Calculated properties

Formula; Symmetry; Method; Result
Hf2Ga2Al; C2/m, no. 12; r2SCAN meta-GGA; "interband part of Im ε(ω) at a photon energy of 0.5 eV 50; interband part of Im ε(ω) at a photon energy of 0.75 eV 36; interband part of Im ε(ω) at a photon energy of 1 eV 25; interband part of Im ε(ω) at a photon energy of 1.25 eV 24; interband part of Im ε(ω) at a photon energy of 1.5 eV 23; interband part of Im ε(ω) at a photon energy of 2 eV 22"
CaNiCu2; R-3m, no. 166; r2SCAN meta-GGA; "interband part of Im ε(ω) at a photon energy of 0.5 eV 22; interband part of Im ε(ω) at a photon energy of 0.75 eV 12; interband part of Im ε(ω) at a photon energy of 1 eV 13; interband part of Im ε(ω) at a photon energy of 1.25 eV 16; interband part of Im ε(ω) at a photon energy of 1.5 eV 16; interband part of Im ε(ω) at a photon energy of 2 eV 14"
La2SbSe5; Pbam, no. 55; r2SCAN+rVV10; "interband part of Im ε(ω) at a photon energy of 0.5 eV 2.9; interband part of Im ε(ω) at a photon energy of 0.75 eV 2.9; interband part of Im ε(ω) at a photon energy of 1 eV 3.8; interband part of Im ε(ω) at a photon energy of 1.25 eV 7.1; interband part of Im ε(ω) at a photon energy of 1.5 eV 5.5; interband part of Im ε(ω) at a photon energy of 2 eV 8.6"
Ti2Ni2Cu; P4/mbm, no. 127; r2SCAN meta-GGA; "interband part of Im ε(ω) at a photon energy of 3 eV 18; interband part of Im ε(ω) at a photon energy of 5 eV 8.5"
YFe; P6_3/mmc, no. 194; r2SCAN+rVV10; "interband part of Im ε(ω) at a photon energy of 0.5 eV 42; interband part of Im ε(ω) at a photon energy of 0.75 eV 29; interband part of Im ε(ω) at a photon energy of 1 eV 34; interband part of Im ε(ω) at a photon energy of 1.25 eV 27; interband part of Im ε(ω) at a photon energy of 1.5 eV 18; interband part of Im ε(ω) at a photon energy of 2 eV 17"
Ag7Ga2Al2; Imm2; r2SCAN meta-GGA; "interband part of Im ε(ω) at a photon energy of 0.5 eV 120; interband part of Im ε(ω) at a photon energy of 0.75 eV 55; interband part of Im ε(ω) at a photon energy of 1 eV 30; interband part of Im ε(ω) at a photon energy of 1.25 eV 23; interband part of Im ε(ω) at a photon energy of 1.5 eV 15; interband part of Im ε(ω) at a photon energy of 2 eV 17"
BaAgAu2Si; P4/mmm; r2SCAN meta-GGA; "interband part of Im ε(ω) at a photon energy of 0.5 eV 6.3; interband part of Im ε(ω) at a photon energy of 0.75 eV 6.7; interband part of Im ε(ω) at a photon energy of 1 eV 6.5; interband part of Im ε(ω) at a photon energy of 1.25 eV 7.0; interband part of Im ε(ω) at a photon energy of 1.5 eV 8.5; interband part of Im ε(ω) at a photon energy of 2 eV 9.9"
Ba4AuZn3; Pmm2, no. 25; r2SCAN meta-GGA; "interband part of Im ε(ω) at a photon energy of 0.5 eV 58; interband part of Im ε(ω) at a photon energy of 0.75 eV 33; interband part of Im ε(ω) at a photon energy of 1 eV 26; interband part of Im ε(ω) at a photon energy of 1.25 eV 24; interband part of Im ε(ω) at a photon energy of 1.5 eV 19; interband part of Im ε(ω) at a photon energy of 2 eV 12"
Mo3Rh5; Amm2; r2SCAN meta-GGA; "interband part of Im ε(ω) at a photon energy of 3 eV 32; interband part of Im ε(ω) at a photon energy of 5 eV 11"
ordered LaMg0.5Zn1.5Ag2; P-4m2, no. 115; r2SCAN meta-GGA; "interband part of Im ε(ω) at a photon energy of 3 eV 7.0; interband part of Im ε(ω) at a photon energy of 5 eV 4.8"
Hf2CoZn; P4/mmm, no. 123; r2SCAN meta-GGA; "interband part of Im ε(ω) at a photon energy of 3 eV 17; interband part of Im ε(ω) at a photon energy of 5 eV 9.3"
SrPd6As4; P-6m2, no. 187; r2SCAN meta-GGA; "interband part of Im ε(ω) at a photon energy of 3 eV 11; interband part of Im ε(ω) at a photon energy of 5 eV 7.1"
La6Ni6P17; I-43m, no. 217; r2SCAN meta-GGA; "interband part of Im ε(ω) at a photon energy of 0.5 eV 16; interband part of Im ε(ω) at a photon energy of 0.75 eV 9.0; interband part of Im ε(ω) at a photon energy of 1 eV 8.6; interband part of Im ε(ω) at a photon energy of 1.25 eV 8.8; interband part of Im ε(ω) at a photon energy of 1.5 eV 10; interband part of Im ε(ω) at a photon energy of 2 eV 15"
Ce3Al; P21/m; r2SCAN meta-GGA; "interband part of Im ε(ω) at a photon energy of 0.5 eV 95; interband part of Im ε(ω) at a photon energy of 0.75 eV 71; interband part of Im ε(ω) at a photon energy of 1 eV 52; interband part of Im ε(ω) at a photon energy of 1.25 eV 40; interband part of Im ε(ω) at a photon energy of 1.5 eV 37; interband part of Im ε(ω) at a photon energy of 2 eV 27"
Pt3Au2In8; Cmmm, no. 65; r2SCAN meta-GGA; "interband part of Im ε(ω) at a photon energy of 0.5 eV 84; interband part of Im ε(ω) at a photon energy of 0.75 eV 58; interband part of Im ε(ω) at a photon energy of 1 eV 42; interband part of Im ε(ω) at a photon energy of 1.25 eV 28; interband part of Im ε(ω) at a photon energy of 1.5 eV 22; interband part of Im ε(ω) at a photon energy of 2 eV 20"
ordered Ba0.5Ca0.5RuGe; P4mm, no. 99; r2SCAN meta-GGA; "interband part of Im ε(ω) at a photon energy of 0.5 eV 7.7; interband part of Im ε(ω) at a photon energy of 0.75 eV 31; interband part of Im ε(ω) at a photon energy of 1 eV 23; interband part of Im ε(ω) at a photon energy of 1.25 eV 20; interband part of Im ε(ω) at a photon energy of 1.5 eV 18; interband part of Im ε(ω) at a photon energy of 2 eV 15"